First-principles data

When an In atom (bonded to 5 O; 3.00 Å from the defect) at interstitial H (charge -1; as H on metal; nearest metals Ga at 1.5 Å, Zn at 2.7 Å, Ga at 2.8 Å, Ga at 3.0 Å and In at 3.0 Å) in low-density a-InGaZnO₄ (ρ = 5.24 g/cm³) is calculated with HSE06 on r2SCAN geometries (remark: such values missed their lab check, which had only other elements; a learned potential made the glass; usually not the lowest form at this charge), the ¹¹⁵In quadrupolar coupling constant C_Q is 391 MHz.